Computed values

| compound | symmetry | method | calculated E_g [eV] |
|---|---|---|---|
| cubic Pt6SnSb | Fm-3m | HSE | 0.00 |
| rhombohedral Na3Ag3SbAs | R3m | HSE | 0.70 |
| orthorhombic BeZnS2 | Pmc21 | HSE | 4.36 |
| tetragonal HfZr4Au | P4/mmm | HSE | 0.00 |